SiO2 [P1], -3.6% biaxial strain in the (001) plane, other dimensions held by non-SCC DFTB (tight binding) → strain energy 11.75 meV atom⁻¹, average in-plane stress (tensile positive) -3.145 GPa
Ti5MoIr6 [Pm], +0.75% biaxial strain in the (010) plane by PET-OMAD-S (machine-learned potential) → strain energy 1.747 meV atom⁻¹, average in-plane stress (tensile positive) 2.493 GPa
Sn (elemental tin) [Imma], biaxially strained by -4.5% in the (001) plane by DFT-r2SCAN (remark: doubtful) → strain energy 44.90 meV atom⁻¹
K2ClBr [R-3m], biaxially strained by -2% in the (0001) plane by MACE-MPA-0+D3(BJ) (machine-learned potential) → strain energy 2.082 meV atom⁻¹, average in-plane stress (tensile positive) -0.515 GPa